Relaxed structures from a DFT study of interstitial Rh in GaN (P63mc)

They can include metastable forms, forms that only their symmetry keeps from distorting, and reference structures, such as a clean host or a free molecule. Many lattices were held, and may come from another functional. Learned potentials proposed many of the starting structures, and made any amorphous part.

A supercell with the defect (78 Ga, 78 N and 1 Rh atoms, charge +2, net moment 1 μB), relaxed in HSE06:
157
Lattice="11.1438 -2.7574 5.1846 -1.592 -8.2721 10.3692 6.3679 -5.5148 -10.3692" pbc="T T T"
N 7.962 -6.431 -8.426
Ga 6.36 -7.357 -7.785
N 12.73 -7.364 -5.818
N 6.364 -7.347 -5.836
N 9.548 -7.347 -5.816
N 4.777 -4.597 -5.825
Ga 6.387 -9.182 -5.2
Ga 9.56 -9.186 -5.185
Ga 4.776 -6.429 -5.188
Ga 7.949 -6.423 -5.205
Ga 11.149 -6.443 -5.183
N 7.942 -6.411 -3.255
N 6.359 -9.175 -3.247
N 9.553 -9.175 -3.21
N 12.726 -9.203 -3.207
N 15.916 -9.193 -3.234
N 4.775 -6.426 -3.235
N 11.161 -6.426 -3.24
N 3.186 -3.67 -3.23
N 6.362 -3.665 -3.236
Ga 9.546 -7.297 -2.666
Ga 4.789 -10.115 -2.597
Ga 7.938 -10.093 -2.646
Ga 11.135 -10.118 -2.593
Ga 14.33 -10.117 -2.593
Ga 12.737 -7.358 -2.588
Ga 15.914 -7.36 -2.589
Ga 6.363 -7.339 -2.603
Ga 4.776 -4.589 -2.594
Ga 7.951 -4.577 -2.6
N 6.219 -12.943 -0.706
N 7.888 -10.067 -0.682
N 9.54 -7.188 -0.704
N 11.159 -4.582 -0.65
N 4.759 -10.113 -0.642
N 11.108 -10.134 -0.581
N 14.319 -10.119 -0.635
N 3.184 -7.353 -0.633
N 12.731 -7.365 -0.633
N 6.357 -7.331 -0.644
N 4.771 -4.582 -0.64
N 7.945 -4.554 -0.647
N 3.183 -1.822 -0.635
Ga 7.692 -12.014 -0.163
Ga 9.478 -8.929 -0.163
Ga 11.425 -12.108 -0.059
Ga 4.692 -11.945 -0.003
Ga 14.416 -11.948 0.004
Ga 3.176 -9.184 0.013
Ga 6.311 -9.154 0.009
Ga 12.745 -9.187 0.029
Ga 4.763 -6.415 0.004
Ga 7.91 -6.364 -0.004
Ga 11.18 -6.391 -0.005
Ga 14.334 -6.435 0.001
Ga 3.183 -3.672 0.004
Ga 6.352 -3.657 0.001
Ga 9.565 -3.687 -0.006
Ga 1.558 -0.975 -0.004
Rh 9.565 -11.038 0.749
N 4.774 -11.944 1.943
N 7.988 -11.926 1.929
N 9.547 -9.236 1.93
N 11.145 -6.454 1.941
N 7.957 -6.445 1.945
N 9.553 -3.694 1.947
N 9.555 -14.727 1.971
N 11.224 -11.995 1.988
N 14.347 -11.951 1.951
N 3.177 -9.187 1.961
N 6.34 -9.177 1.957
N 12.758 -9.187 1.968
N 1.598 -6.431 1.966
N 4.77 -6.427 1.958
N 3.185 -3.675 1.957
N 6.367 -3.685 1.953
Ga 6.343 -12.879 2.581
Ga 12.81 -12.915 2.627
Ga 4.752 -10.108 2.601
Ga 14.351 -10.114 2.602
Ga 3.184 -7.351 2.604
Ga 6.352 -7.337 2.6
Ga 9.553 -7.337 2.582
Ga 12.749 -7.345 2.599
Ga 1.598 -4.595 2.597
Ga 4.773 -4.593 2.599
Ga 7.957 -4.597 2.592
Ga 11.138 -4.611 2.587
Ga 6.38 -1.86 2.602
Ga 3.176 -1.849 2.601
Ga 9.584 -12.941 2.654
Ga 7.883 -10.068 2.657
Ga 11.227 -10.102 2.658
N 14.291 -15.642 4.539
N 6.372 -12.855 4.52
N 4.769 -10.109 4.549
N 9.552 -7.376 4.521
N 12.74 -7.353 4.548
N 7.952 -4.604 4.543
N 11.121 -4.625 4.538
N 9.559 -12.868 4.566
N 12.743 -12.881 4.563
N 1.6 -10.115 4.551
N 7.954 -10.111 4.568
N 11.154 -10.113 4.572
N 3.19 -7.352 4.561
N 6.367 -7.356 4.553
N 1.608 -4.593 4.556
N 4.776 -4.598 4.558
Ga 12.718 -14.719 5.199
Ga 7.958 -11.954 5.189
Ga 11.158 -11.955 5.201
Ga 4.772 -11.944 5.182
Ga 3.182 -9.188 5.195
Ga 6.353 -9.194 5.191
Ga 9.554 -9.197 5.194
Ga 12.75 -9.183 5.205
Ga 11.14 -6.454 5.181
Ga 1.599 -6.432 5.181
Ga 4.778 -6.434 5.189
Ga 7.967 -6.439 5.168
Ga 6.366 -3.687 5.195
Ga 9.54 -3.69 5.182
N 12.734 -14.712 7.147
N 7.962 -11.955 7.132
N 11.151 -11.947 7.144
N 6.371 -9.209 7.132
N 9.558 -9.195 7.138
N 7.985 -6.433 7.118
N 11.154 -6.435 7.131
N 3.182 -9.172 7.163
N 1.58 -6.436 7.159
N 4.791 -6.44 7.164
Ga -0.043 -7.382 7.702
Ga 6.415 -7.375 7.714
Ga 9.559 -12.861 7.769
Ga 12.737 -12.871 7.783
Ga 1.592 -10.108 7.777
Ga 4.773 -10.105 7.78
Ga 7.969 -10.121 7.766
Ga 11.152 -10.11 7.779
Ga 9.569 -7.357 7.766
Ga 3.187 -7.336 7.776
N 4.769 -10.083 9.737
N 7.988 -10.137 9.716
N 11.158 -10.109 9.735
N 6.532 -7.443 9.669
N 9.595 -7.359 9.716
N 3.186 -7.303 9.79
Ga 9.561 -9.193 10.35
Ga 11.156 -11.949 10.355
Ga 6.41 -9.262 10.37
Ga 3.175 -9.193 10.4
N 11.138 -11.973 12.308
N 6.376 -9.213 12.318
N 9.534 -9.189 12.303
Ga 7.962 -10.134 12.957
